When the recoil ejection of O from the surface of initially bare TiN(100), then modified (N replaced by O: 2.8 per nm²) (outward normal impulse on the oxygen atom, bound to the surface via 5 titanium neighbors and recessed 0.14 Å from the highest atom, 0.71 nm² simulation cell at 0 K) is calculated with r²SCAN+rVV10 on r²SCAN geometries (remark: not checked against measurements), the energy to remove a neutral O atom to infinity without relaxation is 8.21 eV.
We ran PBE0-D3(BJ) on r²SCAN+rVV10 geometries on the reaction Ta-O + NH3 → Ta-NH2 + H-O of one molecule with one Ta-O bond in amorphous-phase Ta2O5 (attack on the Ta of an TaO6 unit at one 2.04 Å bond chosen for a low saddle point, leaving O shared by 2 Ta with a bridging angle of 159°) (remark: barely checked against measurements; a learned potential made the glass; other bonds change too; probably about 0.2 eV too low, to judge by coupled cluster on molecules; the search is unsure in glasses with a metal; the attacked bond doesn't fully break; includes a lasting rearrangement of the glass; a higher saddle may lie on the way) and found that its barrier height ΔE‡ relative to the infinitely separated molecule and glass is -0.02 eV.
We ran ωB97M-V//PBE0-D3(BJ) in PySCF on the gas-phase reaction Ga(NHMe)3 → GaH(NHMe)2 + HN=CH2 (remark: not checked against measurements) and found that its one-step enthalpic barrier at 298 K is 193.8 kJ/mol.
We ran HSE06 + one-dimensional multiphonon theory on a vacancy–hafnium defect pair (V(O)–Hf(Si)) in low quartz (O2Si) (total magnetization (μB): 0 for q = 0, 1 for q = -1) (remark: the same atoms are lower as another defect; such values missed their lab check badly, and real capture can be far faster) and found that its electron capture cross section by direct multiphonon emission at 300 K for the defect in charge state 0 is 4e-15 cm², its electron capture cross section by direct multiphonon emission at 150 K for the defect in charge state 0 is 6.1e-15 cm², its electron capture cross section by direct multiphonon emission at 450 K for the defect in charge state 0 is 3.1e-15 cm², its nonradiative electron capture coefficient at 300 K, direct multiphonon emission, for a center initially in charge state 0 is 6.7e-08 cm³/s and its activation energy of the electron capture cross-section near 300 K, charge state 0 is -0.02 eV.
We ran ωB97X-D3(BJ) on gaseous SiF2(SMe)⁻ (singlet, anion of: difluoro(methanethiolato)silicon) and found that its Si–F distance (center to ligand) is 1.678 Å, its Si-S internuclear distance is 2.264 Å, its bond angle ∠(F–Si–F) is 96 deg and its F-Si-S bond angle is 97 deg.
When the gas-phase dissociative electron attachment e⁻ + Hdmae → CH2NMe2⁻ + CH2OH (parent molecule: 2-dimethylaminoethanol) is calculated with CCSD(T)//ωB97X-D3(BJ) (remark: not checked against measurements), the 0 K thermochemical limit for the reaction is 3.63 eV.
When gaseous Zn(OEt)2 (name: diethoxozinc) is calculated with B2GP-PLYP-D3(BJ)//ωB97X-D3(BJ) (remark: not checked against measurements), the IE_v is 9.69 eV, the adiabatic ionization energy is 9.26 eV, the adiabatic electron affinity Eea is 0.39 eV and the E(neutral) − E(anion) at the anion's equilibrium geometry is 1.71 eV.
When N at the Σ3 (112)[1-10] symmetric tilt grain boundary of bcc Mo (areal solute density 1/0.73 nm⁻²) is calculated with GGA-PBEsol (remark: only its sign in r2SCAN was checked against measurements), the solute-induced change in the work of separation per solute atom in the Rice-Wang model, solute staying where cleavage leaves it (negative = embrittling) is -0.43 eV.